Within a mean-field microkinetic model on RPBE//rev-vdW-DF2 (worse than guessing on published processes), thermal ALD of NiSi2 on Si-terminated NiSi2(111) from Ni(CH2CHCH2)2, then Si2Cl6, then H2 (doses: 10 Pa for 2 s then 100 Pa for 10 s then 100 Pa for 10 s, with 5 s purges) (remark: this model missed its lab check; growth from the precursor alone may be false; the model has no sink for the precursor's carbon, so any that stays limits growth; saturation is unsure, as dense layers rebuild the surface; no growth of NiSi2, with solid C favoured; that may be false, as this functional puts deposition too far uphill; not yet steady) is found to have a net Ni deposition per ALD cycle at 100 °C of 0.0057 atoms/nm², a net Si deposition per ALD cycle at 100 °C of 0.00 atoms/nm², a net Ni deposition per ALD cycle at 200 °C of 0.034 atoms/nm² and a net Si deposition per ALD cycle at 200 °C of 0.00 atoms/nm².

thermal ALD of NiSi on Ni/Si-terminated NiSi(111) from Ni(dmap)2, then SiH3Cl (doses: 10 Pa for 2 s then 100 Pa for 10 s, with 5 s purges, dmap: 1-dimethylamino-2-propoxide) was studied in a mean-field microkinetic model on RPBE//rev-vdW-DF2 (worse than guessing on published processes) (remark: this model missed its lab check; the precursor already loosens a ligand as it lands; the model has no sink for the precursor's carbon, so any that stays limits growth; saturation is unsure, as dense layers rebuild the surface; no growth of NiSi, with solid SiO2 favoured; that may be false, as this functional puts deposition too far uphill; not yet steady), where its net Ni deposition per ALD cycle at 200 °C equals 0.00 atoms/nm², its net Si deposition per ALD cycle at 200 °C equals 0.00 atoms/nm², its net Ni deposition per ALD cycle at 300 °C equals 0.00 atoms/nm², its net Si deposition per ALD cycle at 300 °C equals 0.00 atoms/nm², its net Ni deposition per ALD cycle at 400 °C equals 0.00 atoms/nm² and its net Si deposition per ALD cycle at 400 °C equals 0.0094 atoms/nm².

Within a mean-field microkinetic model on r²SCAN+rVV10//rev-vdW-DF2 (worse than guessing on published processes), thermal ALD of Ni2Si on Ni-terminated δ-Ni2Si(100) (axes b < a < c) from NiCp(NO), then SiH4 (doses: 10 Pa for 2 s then 100 Pa for 10 s, with 5 s purges) (remark: this model missed its lab check; the precursor already loosens a ligand as it lands; the model has no sink for the precursor's carbon, so any that stays limits growth; saturation is unsure, as dense layers rebuild the surface; self-limited growth, off the film's composition, with solid Si3N4 favoured) is found to have a net Ni deposition per ALD cycle at 100 °C of 1.4 atoms/nm² and a net Si deposition per ALD cycle at 100 °C of 2.8 atoms/nm².